First-principles data

With PBEsol ΔSCF on r2SCAN geometries, we obtain for a pair made of magnesium incorporated on the gallium sublattice and the fluorine interstitial (Mg_Ga–Fᵢ) in GaN (charge 0, atom: N with 1 F at 1.51 Å and 3 Ga at 1.96 to 2.01 Å, 1.5 Å from the defect) (remark: such values missed their lab check; less sure, as charge may have moved towards the hole) a ΔEB(N 1s) relative to the perfect crystal of 1.93 eV.
With HSE06 ΔSCF on r2SCAN geometries, we obtain for a pair made of nitrogen incorporated on the oxygen sublattice and silicon incorporated on the lanthanum sublattice (N_O–Si_La) in A-type La₂O₃ (charge -2, on the O site with 6 La at 2.73 Å, atom: N with 1 Si at 1.81 Å and 5 La at 2.55 to 2.90 Å, part of the defect) (remark: such values missed their lab check) a N 1s binding energy minus that of nitrogen substituting for oxygen in charge state -1 of 0.41 eV.
With HSE06 ΔSCF on r2SCAN+rVV10 geometries, we obtain for an N atom (bonded to H and 2 C; donating an H bond to O) of intact adsorbed pyrrole on hydroxylated monoclinic ZrO2(-111), with 4.5 bridging OH per nm² (coverage 0.75 per nm²) (remark: not checked against measurements) a core-level N 1s binding-energy shift (relative to N bonded to H and 2 C in gaseous pyrrole) of -1.35 eV.
Calculations on an N atom (bonded to 2 C and Ta, and to Al of the surface) of intact adsorbed Ta(NMe2)5 on amorphous Al2O3 with 7.2 OH per nm² (coverage 0.45 per nm²) with r2SCAN ΔSCF on r2SCAN+rVV10 geometries (remark: not checked against measurements; one small patch, and a learned potential made the glass; the surface is metastable, as it has a lower form; partly dissociated, with a bond stretched by over 18%; at best metastable, as a reacted form is lower; a bond of the surface opens) yield a shift of the N 1s binding energy relative to N bonded to 2 C and Ta in gaseous Ta(NMe2)5, mean over 5 alike atoms of 0.24 eV, an initial-state contribution to the N 1s core-level binding-energy shift relative to N bonded to 2 C and Ta in gaseous Ta(NMe2)5, averaged over 5 such atoms of 0.63 eV and a final-state effect in the N 1s core-level binding energy shift with respect to N coordinated to 2 C and Ta in gas-phase PDMAT, averaged over 5 such atoms of -0.39 eV.
With PBEsol ΔSCF on r2SCAN+rVV10 geometries, we obtain for an N atom (bonded to 3 Pt of the surface) of adsorbed atomic N on clean Pt(111) surface (surface coverage 0.94 nm⁻²) (remark: not checked against measurements) an EB(N 1s) + Φ(adsorbate-free surface) − EB(N 1s of N bonded to 3 H in gas-phase NH₃) of -1.95 eV.
Calculations on an N atom (bonded to 1 C at 1.56 Å and 2 Si at 1.77 to 1.80 Å; bonded to the added C; 1.1 Å into the 4H-SiC from the interface) at C on Si's site (charge 0; 2.3 Å into the 4H-SiC from the interface) in a stack of nitrided SiO₂/4H-SiC(112̄0) with r2SCAN ΔSCF on HSE06 geometries (remark: atoms' shifts narrowly missed their lab check; one small model of the interface) yield a XPS binding-energy shift of N 1s from the same atom's defect-free value of 0.35 eV.
Calculations on a pair made of zirconium incorporated on the aluminum sublattice and a nitrogen-site vacancy (Zr_Al–V_N) in AlN (charge -2, atom: N with 3 Al at 1.85 to 1.88 Å and 1 Zr at 2.22 Å, 2.2 Å from the defect) with HSE06 ΔSCF on r2SCAN geometries (remark: such values missed their lab check) yield a ΔEB(N 1s) relative to the perfect crystal of -1.40 eV.
With HSE06 ΔSCF, we obtain for an N atom (bonded to 3 Si at 1.75 to 1.76 Å; 4.8 Å from the defect's centre; 5.0 Å into the amorphous Si3N4 from the other interface) at an N vacancy (charge -3; 6.2 Å into the amorphous Si3N4 from the interface) in a stack of Si₃N₄ with an overlayer of SiO₂ (remark: atoms' shifts narrowly missed their lab check; one small model of the interface; not converged with the cell's size) a N 1s core-electron binding energy shift (ΔCEBE), zeroed at the interior average of the amorphous Si₃N₄ film without the defect of -1.13 eV.
With r2SCAN ΔSCF on r2SCAN+rVV10 geometries, we obtain for an N atom (in C4H13N2OSn; bonded to 2 C and Sn; accepting an H bond from O) of the adsorbed product of the step O-Sn(NMe2)3* + H2O → O-Sn(NMe2)2(OH)* + HNMe2 (earlier: Sn(NMe2)4 binds at O-H and loses NMe2 as HNMe2) on hydroxylated bixbyite In₂O₃(111) surface with 3.4 bridging OH groups per nm² (surface coverage 0.56 nm⁻²) (remark: not checked against measurements; the product may have lower forms) a shift in N 1s binding energy from that of N bonded to 2 C and Sn in tetrakis(dimethylamido)tin(IV) vapour of -0.70 eV, a ΔBE_initial(N 1s) vs. N bonded to 2 C and Sn in Sn(NMe2)4(g) of 0.28 eV and a core-hole screening contribution to the nitrogen 1s shift relative to N bonded to 2 C and Sn in gaseous Sn(NMe2)4 of -0.98 eV.
With PBEsol ΔSCF on r2SCAN+rVV10 geometries, we obtain for an N atom (in C16H40N4Ta, which has no bond to the surface; bonded to 2 C and Ta; one of 2 alike) of reacted Ta(NtBu)(NEt2)3 (turned into C16H40N4Ta (with H from the slab, with no bond to the surface)) on Ru(0001) with 1 ML of H in fcc sites (surface coverage 0.63 nm⁻²) (remark: not checked against measurements; other products may be lower; the hole is probably overscreened in this small cell; a charge-transfer final state, so the main line may lie higher) a core-level N 1s binding-energy shift (relative to N bonded to 2 C and Ta in gaseous Ta(NtBu)(NEt2)3, after adding the adsorbate-free surface's work function) of 0.92 eV.
With PBEsol ΔSCF on r2SCAN+rVV10 geometries, we obtain for an N atom (in C6H18N3Si; bonded to 2 C and Si; one of 3 alike) of the adsorbed product of the step N-H* + SiH(NMe2)3 → N-Si(NMe2)3* + H2 on NH₂/NH-terminated β-Si₃N₄(0001) with 6.0 NH₂ nm⁻² and 6.0 NH nm⁻² (surface coverage 0.67 nm⁻²) (remark: not checked against measurements; the product may have lower forms) a N 1s BE shift relative to N coordinated to 2 C and one Si in tris(dimethylamino)silane (TDMAS) vapor of -1.24 eV.
With HSE06 ΔSCF on r2SCAN+rVV10 geometries, we obtain for an N atom (in C8H23N4Ta; bonded to 2 C and Ta) of the adsorbed product of the step O-Ta(NMe2)4* + H → O-Ta(NMe2)3(NMeCH2)* + H2 (earlier: Ta(NMe2)5 binds at O-H and loses NMe2 as HNMe2) on α-cristobalite SiO2(101) with 4.9 single silanols per nm² (coverage 0.61 per nm²) (remark: not checked against measurements; the product may have lower forms) a shift of the N 1s binding energy relative to N bonded to 2 C and Ta in gaseous Ta(NMe2)5, mean over 5 alike atoms of 1.00 eV.
With HSE06 ΔSCF, we obtain for an N atom (bonded to 1 Al at 1.91 Å and 3 Ga at 1.94 to 1.96 Å; 3.2 Å from the defect's centre; 4.1 Å into the Al0.25Ga0.75N from the interface at the N face (000-1) of GaN) at an N vacancy (charge +1; 4.1 Å into the Al0.25Ga0.75N from the interface at the N face (000-1) of GaN) in a stack of epitaxial Al₀.₂₅Ga₀.₇₅N on GaN(0001) with no misfit strain relaxation (remark: atoms' shifts narrowly missed their lab check; one small model of the interface; the alloy is an ordered stand-in; includes this model's interface dipole) a N 1s CLS vs. the mean BE in the defect-free GaN interior of 0.33 eV.
Calculations on an N atom (in C6H18HfN3; bonded to 2 C and Hf, and to Zn of the surface; one of 2 alike) of the adsorbed product of the step O-H* + Hf(NMe2)4 → O-Hf(NMe2)3* + HNMe2 on hydroxylated wurtzite ZnO(0001), with 5.6 bridging OH per nm² (coverage 0.92 per nm²) with r2SCAN ΔSCF on r2SCAN+rVV10 geometries (remark: not checked against measurements; the slab has an unscreened polarization field; the product may have lower forms) yield a shift of the nitrogen 1s binding energy from that of nitrogen bonded to 2 C and one Hf in tetrakis(dimethylamino)hafnium vapour of -1.80 eV and an initial-state component of the N 1s XPS chemical shift with respect to N bonded to 2 C and Hf in gaseous tetrakis(dimethylamido)hafnium of -0.65 eV.
With HSE06 ΔSCF, we obtain for an N atom (bonded to 3 Si at 1.75 to 1.77 Å; 2.2 Å from the defect's centre; 4.4 Å into the amorphous Si3N4 from the interface) at interstitial H (charge -1; 4.6 Å into the amorphous Si3N4 from the interface) in a stack of Si3N4 on Si(001) (remark: atoms' shifts narrowly missed their lab check; one small model of the interface) a XPS binding-energy shift of N 1s from the same atom's defect-free value of -0.38 eV.
Calculations on an N atom (bonded to 2 C and Al; one of 2 alike) of intact adsorbed Al(NMe2)3 on OH/H-terminated Si(100)-(2×1) (one of each per dimer, all OH on the same side of the dimer row) (surface coverage 0.85 nm⁻²) with HSE06 ΔSCF on r2SCAN+rVV10 geometries (remark: not checked against measurements; the surface is metastable, as it has a lower form; at best metastable, as a reacted form is lower) yield a N 1s core-level shift (CLS) with respect to nitrogen bonded to 2 C and one Al in the free tris(dimethylamido)aluminium molecule of -1.76 eV.
With r2SCAN ΔSCF on HSE06 geometries, we obtain for an N atom (bonded to 4 Si at 1.78 to 1.95 Å; 3.5 Å from the defect's centre; 3.5 Å into the amorphous Si3N4 from the interface at the metal face (0001) of Al0.25Ga0.75N) at an N vacancy (charge +3; 5.3 Å into the amorphous Si3N4 from the interface at the N face (000-1) of Al0.25Ga0.75N) in a stack of Si₃N₄/Al₀.₂₅Ga₀.₇₅N stack with interfaces on the polar Al₀.₂₅Ga₀.₇₅N faces (remark: atoms' shifts narrowly missed their lab check; one small model of the interface; includes a wider rearrangement of the stack; atoms move off their sites) a XPS binding-energy shift of N 1s from the same atom's defect-free value of 2.53 eV.
Calculations on an N atom (bonded to 4 Ga at 1.90 to 1.95 Å; 3.2 Å from the defect's centre; 1.7 Å into the GaN from the interface at the Ga face (0001) of GaN) at an N vacancy with added O (charge +1; 1.5 Å into the GaN from the interface at the Ga face (0001) of GaN) in a stack of Al₂O₃/GaN(0001) interface with PBEsol ΔSCF on HSE06 geometries (remark: atoms' shifts narrowly missed their lab check; one small model of the interface; the glass has partly ordered) yield a XPS binding-energy shift of N 1s from the same atom's defect-free value of 0.47 eV, a N 1s ΔBE, initial-state part (with defect minus without, same atom) of 0.48 eV and a final-state contribution to the N 1s core-level shift relative to the same atom without the defect of -0.01 eV.
With HSE06 ΔSCF on r2SCAN+rVV10 geometries, we obtain for an N atom (bonded to 2 C and Hf; one of 2 alike) of intact adsorbed HfCp(NMe2)3 on hydroxylated anatase TiO2(001), with 4.7 terminal OH per nm² (coverage 0.78 per nm²) (remark: not checked against measurements; the real surface's full reconstruction is left out; at best metastable, as a reacted form is lower) a core-level N 1s binding-energy shift relative to N bonded to 2 C and Hf in gaseous HfCp(NMe2)3, a mean over 3 such atoms of 0.11 eV.
Calculations on an N atom (bonded to 2 C and Ta, and to Ti of the surface; one of 2 alike) of intact adsorbed Ta(NtBu)(NEt2)3 on clean C54 TiSi₂(001) surface (surface coverage 0.64 nm⁻²) with RPBE ΔSCF on r2SCAN+rVV10 geometries (remark: not checked against measurements; the thin slab distorts; the surface is metastable, as it has a lower form; partly dissociated, with a bond stretched by over 18%; at best metastable, as a reacted form is lower; a bond of the surface opens) yield a core-level N 1s binding-energy shift (relative to N bonded to 2 C and Ta in gaseous Ta(NtBu)(NEt2)3, after adding the adsorbate-free surface's work function) of -0.94 eV.
With PBEsol ΔSCF on r2SCAN+rVV10 geometries, we obtain for an N atom (in H3N2; bonded to H and N, and to 2 Ni of the surface) of the adsorbed product of the step N2H4 → NHNH2* + H* (N2H4 dissociates at a bond to H) on clean Ni(111) surface (surface coverage 1.20 nm⁻²) (remark: not checked against measurements; the product may have lower forms) a work-function-corrected N 1s BE shift (adsorbate-free surface Φ added) relative to N bonded to 2 H and N in gas-phase N₂H₄ of -1.60 eV.
With r2SCAN ΔSCF on r2SCAN+rVV10 geometries, we obtain for an N atom (bonded to C and Mo; one of 2 alike) of intact adsorbed Mo(NtBu)2(NMe2)2 on HfO₂(1̄11) (monoclinic, hydroxylated, 2.3 terminal OH nm⁻² + 2.3 bridging OH nm⁻²) (surface coverage 0.57 nm⁻²) (remark: not checked against measurements) a core-level N 1s binding-energy shift (relative to N bonded to C and Mo in gaseous Mo(NtBu)2(NMe2)2) of 0.00 eV, an initial-state part of the N 1s shift (relative to N bonded to C and Mo in gaseous Mo(NtBu)2(NMe2)2) of 0.85 eV and a final-state (screening) part of the N 1s shift (relative to N bonded to C and Mo in gaseous Mo(NtBu)2(NMe2)2) of -0.85 eV.
With PBEsol ΔSCF on r2SCAN+rVV10 geometries, we obtain for an N atom (in C4H12NSi; bonded to 2 C and Si; accepting an H bond from O) of the adsorbed product of the step O-H* + SiH2(NEt2)2 → O-SiH2(NEt2)* + HNEt2 on Ge(100)-(2×1), with one OH and one H on each dimer, and every OH on the same side of the row (coverage 0.78 per nm²) (remark: not checked against measurements; the product may have lower forms) a ΔEB(N 1s) vs. N bonded to 2 C and Si in gas-phase SiH2(NEt2)2 of -0.30 eV.
With RPBE ΔSCF on r2SCAN+rVV10 geometries, we obtain for an N atom (in C9H24N3Zr; bonded to 2 C and Zr) of the adsorbed product of the step Zr(NEtMe)4 → Zr(NEtMe)3* + NEtMe* on bare TiN (100) substrate (surface coverage 0.86 nm⁻²) (remark: not checked against measurements; the product may have lower forms; the hole is probably overscreened in this small cell) a core-level N 1s binding-energy shift (relative to N bonded to 2 C and Zr in gaseous Zr(NEtMe)4, after adding the adsorbate-free surface's work function) of -1.18 eV.